Calculated properties

[r²SCAN] Ti3Hf5C8 (P1), neutral Va_Ti (site 1 of 3), 48-atom cell: mean outward shift of the defect site's first shell of neighbours = 0.103 Å, largest shift of a host atom = 0.110 Å
[r²SCAN] K4NaAt5 (R-3m), neutral At vacancy (site 2 of 3), 30-atom cell: mean outward shift of the defect site's first shell of neighbours = -0.041 Å, largest shift of a host atom = 0.042 Å
[r²SCAN] SnAu4Ca3 (R-3m), neutral Va_Ca (8-fold site), 32-atom cell: mean outward shift of the defect site's first shell of neighbours = 0.112 Å, largest shift of a host atom = 0.244 Å
[r²SCAN] Pt5Ni2Si (Pbam), neutral Si-on-Ni antisite, 32-atom cell: mean outward shift of the defect site's first shell of neighbours = -0.001 Å, largest shift of a host atom = 0.312 Å
[r²SCAN] Cu4Ga3AlO8 (P2/m), neutral Al-on-Ga antisite (site 2 of 3), 32-atom cell: mean outward shift of the defect site's first shell of neighbours = -0.051 Å, largest shift of a host atom = 0.053 Å
[r²SCAN] Hf3Co7Ni2 (C2/m), neutral Co-on-Hf antisite (20-fold site), 36-atom cell: mean outward shift of the defect site's first shell of neighbours = -0.023 Å, largest shift of a host atom = 0.113 Å
[r²SCAN] GaSc4YN6 (P2/m), neutral Va_N (site 4 of 4), 24-atom cell: mean outward shift of the defect site's first shell of neighbours = 0.067 Å, largest shift of a host atom = 0.185 Å
[PBEsol] SnRhU (P-62m), neutral Va_Rh (next to 3 Sn and 6 U), 27-atom cell: mean outward shift of the defect site's first shell of neighbours = -0.008 Å, largest shift of a host atom = 0.213 Å
[r²SCAN] Cu5Pd5B2 (F-43m), neutral Va_Pd (14-fold site), 24-atom cell: mean outward shift of the defect site's first shell of neighbours = -0.013 Å, largest shift of a host atom = 0.095 Å
[HSE06] lithium indium tungstate (C2/c), neutral Va_W, 48-atom cell: mean outward shift of the defect site's first shell of neighbours = -0.355 Å, largest shift of a host atom = 1.963 Å
[r²SCAN] FeHf6Se2 (P31m), neutral Va_Hf (14-fold site), 27-atom cell (remark: doubtful: a label or description may not fit the structure that was computed): mean outward shift of the defect site's first shell of neighbours = -0.252 Å
[r²SCAN] In5Sr (P6/mmm), neutral Sr_In (14-fold site), 36-atom cell: mean outward shift of the defect site's first shell of neighbours = 0.051 Å, largest shift of a host atom = 0.120 Å